Simulation summary

crystal & space group & system & method & remark & result \\
\hline
Sn3TeSe8 & R-3m & - & rVV10 & - & E_f -0.21 eV/atom \\
tetragonal Ga5Al3As8 & P-4m2, no. 115 & silicon at the arsenic position (Si_As) (next to 1 Al and 3 Ga), 1 in every 32 substituted & PET-OMAD-S (machine-learned potential) & - & substitutional energy 1.22 eV \\
hcp nickel & P63/mmc, no. 194 & palladium on a lattice site (Pd_Ni), 1 in every 36 substituted & r²SCAN+rVV10 & - & electronic DOS in a window of about ±0.4 eV centered on the Fermi energy 1.377 states/eV per atom; DOS spin polarization near E_F -78.04 %; total magnetization of the cell 24.31 Bohr magnetons; maximum spin magnetic moment on a single atom 0.762 Bohr magnetons \\
tetragonal HoBi2O4Cl & P4/mmm, no. 123 & - & HSE06 & - & calculated largest E_g near the Fermi energy 2.425 eV; calculated electronic gap between occupied and empty levels 2.425 eV; maximum spin magnetic moment on a single atom 3.961 Bohr magnetons \\
RuCoCu2Al6 & P3m1 & neutral Al vacancy (site 4 of 6), 40-atom cell & SCAN+rVV10 & - & electronic DOS in a window of about ±0.4 eV centered on the Fermi energy 0.392 states/eV per atom \\
monoclinic ZrMo3C2N2 & C2/m, no. 12 & - & PBEsol & - & electronic DOS in a window of about ±0.4 eV centered on the Fermi energy 0.321 states/eV per atom \\
monoclinic FeNi3B2 & C2, no. 5 & neutral antisite iron on the nickel sublattice (Fe_Ni) (next to 4 B, 1 Fe and 10 Ni), relative to the pure elements, supercell of 36 atoms & vdW-DF-cx & doubtful: it includes the strain energy of another functional's geometry & defect formation energy 0.24 eV \\
LaNiCuSi2 & - & (100)-cut slab, slab thickness of about 8 Å, indexed in the ordered cell, Cu atoms nearest the surface replaced with Au & SOGGA & - & E_vac − E_F 3.95 eV \\